We ran ωB97M-V//ωB97X-D3(BJ) on the gas-phase dissociative electron attachment e⁻ + InMe2(Me-amd) → InMe(Me-amd)⁻ + CH3 (Me-amd: N,N'-dimethylacetamidinato) (remark: not checked against measurements) and found that its thermochemical threshold energy at 0 K is 1.61 eV.
We ran B2GP-PLYP-D3(BJ)//ωB97X-D3(BJ) on the gas-phase dissociative ionization e⁻ + Rh(SiH3)(CO)2 → Rh(SiH3)(CO) + CO⁺ + 2 e⁻ (remark: not checked against measurements) and found that its thermochemical threshold energy at 0 K is 15.61 eV.
We ran ωB97M-V//ωB97X-D3(BJ) on the gas-phase dissociative ionization e⁻ + Si(O)Me → SiMe⁺ + O + 2 e⁻ (remark: not checked against measurements) and found that its thermochemical threshold energy at 0 K is 12.87 eV.
We ran B2GP-PLYP-D3(BJ)//ωB97X-D3(BJ) on dissociative attachment (e + Lu(OH) → OH⁻ + Lu, gas phase) (remark: not checked against measurements; an atom's spin-orbit lowering may be too small) and found that its thermochemical threshold energy at 0 K is 4.37 eV.
When the gas-phase dissociative ionization e⁻ + GaCl2(dmp) → GaCl2 + dmp⁺ (rearranged) + 2 e⁻ (dmp: 3-dimethylaminopropyl) is calculated with r2SCAN-D4//ωB97X-D3(BJ) (remark: not checked against measurements), the thermochemical threshold energy at 0 K is 9.03 eV.
We ran PBE0-D3(BJ)//ωB97X-D3(BJ) on the reaction ZnCl$_{2}$(NH$_{3}$)(g) + e⁻ → ZnCl(NH$_{3}$)⁺(g) + Cl(g) + 2e⁻ (remark: not checked against measurements) and found that its thermochemical threshold energy at 0 K is 10.71 eV.
We ran ωB97M-V//ωB97X-D3(BJ) on the ionizing collision of an electron with a free MnCl$_{3}$ molecule producing MnCl$_{2}$ + Cl⁺ + 2e (remark: not checked against measurements) and found that its thermochemical threshold energy at 0 K is 14.59 eV.
When the gas-phase ion-pair formation e⁻ + SiH(NMe2)2 → Si(NMe2)2⁺ + H⁻ + e⁻ is calculated with r2SCAN-D4//ωB97X-D3(BJ) (remark: not checked against measurements), the thermochemical threshold energy at 0 K is 8.60 eV.
We ran B2GP-PLYP-D3(BJ)//ωB97X-D3(BJ) on the gas-phase dissociative electron attachment e⁻ + SiMe2(iBu) → SiMe(iBu)⁻ + CH3 (remark: not checked against measurements) and found that its thermochemical threshold energy at 0 K is 2.18 eV.
When the gas-phase dissociative ionization e⁻ + Hf(OMe)4(AsH3) → Hf(OMe)3(AsH3)⁺ + OCH3 + 2 e⁻ is calculated with ωB97M-V//ωB97X-D3(BJ) (remark: not checked against measurements), the thermochemical threshold energy at 0 K is 9.58 eV.
When the gas-phase dissociative ionization e⁻ + Mo(tBu)Cl5 → Mo(tBu)Cl4 + Cl⁺ + 2 e⁻ is calculated with PBE0-D3(BJ)//ωB97X-D3(BJ) (remark: not checked against measurements; the neutral has a lower form), the thermochemical threshold energy at 0 K is 14.34 eV.
We ran ωB97M-V//ωB97X-D3(BJ) on the gas-phase ion-pair formation e⁻ + InCl(NEtMe) → In(NEtMe)⁺ + Cl⁻ + e⁻ (remark: not checked against measurements) and found that its thermochemical threshold energy at 0 K is 5.68 eV.
We ran r2SCAN-D4//ωB97X-D3(BJ) on the gas-phase dissociative ionization e⁻ + C2H5F → CH2F⁺ + CH3 + 2 e⁻ (parent molecule: fluoroethane) and found that its thermochemical threshold energy at 0 K is 12.83 eV.
We ran B2GP-PLYP-D3(BJ)//ωB97X-D3(BJ) on the gas-phase dissociative ionization e⁻ + BMe2(NMe3) → BMe(NMe3)⁺ + CH3 + 2 e⁻ (remark: not checked against measurements) and found that its thermochemical threshold energy at 0 K is 8.76 eV.
We ran ωB97M-V//ωB97X-D3(BJ) on the gas-phase dissociative electron attachment e⁻ + ZrCpH → ZrH⁻ + Cp (remark: not checked against measurements) and found that its thermochemical threshold energy at 0 K is 3.98 eV.
When the gas-phase dissociative ionization e⁻ + CF2CFCF2 → CF2=C=CF2 + F⁺ + 2 e⁻ (parent molecule: pentafluoroallyl radical) is calculated with ωB97M-V//ωB97X-D3(BJ) (remark: not checked against measurements), the thermochemical threshold energy at 0 K is 20.17 eV.
When the gas-phase dissociative electron attachment e⁻ + CoCp(PH3) → CoCp⁻ + PH3 is calculated with ωB97M-V//ωB97X-D3(BJ) (remark: not checked against measurements; a structure keeps a stray imaginary mode), the thermochemical threshold energy at 0 K is 0.77 eV.
When the ionizing electron–SiF$_{3}$(NH$_{2}$) collision in the gas phase that yields the SiF$_{3}$ cation, a neutral NH$_{2}$ fragment and 2 free electrons is calculated with CCSD(T)//ωB97X-D3(BJ) (remark: not checked against measurements), the thermochemical threshold energy at 0 K is 14.19 eV.
We ran PBE0-D3(BJ)//ωB97X-D3(BJ) on dissociative electron attachment to gas-phase TiF(OH) yielding Ti(OH)⁻ + F (remark: not checked against measurements) and found that its thermochemical threshold energy at 0 K is 5.79 eV.
When the gas-phase ion-pair formation e⁻ + GeH3Me → GeH3⁺ + CH3⁻ + e⁻ is calculated with PBE0-D3(BJ)//ωB97X-D3(BJ) (remark: not checked against measurements), the thermochemical threshold energy at 0 K is 11.33 eV.
When the gas-phase dissociative ionization e⁻ + InH2Cl → InHCl + H⁺ + 2 e⁻ is calculated with r2SCAN-D4//ωB97X-D3(BJ) (remark: not checked against measurements), the thermochemical threshold energy at 0 K is 16.40 eV.
When the gas-phase dissociative electron attachment e⁻ + ZnMe(dmae) → Zn(dmae)⁻ (rearranged) + CH3 (dmae: 2-dimethylaminoethoxo) is calculated with ωB97M-V//ωB97X-D3(BJ) (remark: not checked against measurements), the thermochemical threshold energy at 0 K is 1.96 eV.
When the gas-phase dissociative ionization e⁻ + (CF3)2C=CH2 → CF3CCH2 + CF3⁺ + 2 e⁻ (parent molecule: hexafluoroisobutene) is calculated with ωB97M-V//ωB97X-D3(BJ), the thermochemical threshold energy at 0 K is 13.52 eV.
When the gas-phase ion-pair formation e⁻ + SiClBr3 → SiBr3⁺ + Cl⁻ + e⁻ is calculated with PBE0-D3(BJ)//ωB97X-D3(BJ) (remark: not checked against measurements), the thermochemical threshold energy at 0 K is 8.54 eV.